{"formula": "PuOs2Si2(1 0 0) slab", "sg": "No. 139", "case": "4.1 Å film", "xc": "PBEsol", "remark": "doubtful", "magnetization M [μB/atom]": 0.80}
{"formula": "CoNi3Al3(0 1 0) slab", "sg": "No. 44", "case": "8.8 Å film", "xc": "r2SCAN", "magnetization M [μB/atom]": 0.26}
{"formula": "Tb2Pd2In(1 0 0) slab", "sg": "No. 127", "case": "3.8 Å film", "xc": "PBEsol", "magnetization M [μB/atom]": 2.33}
{"formula": "UCuBi2", "sg": "No. 129", "xc": "mTASK", "remark": "not the ground state", "magnetization M [μB/atom]": 0.68}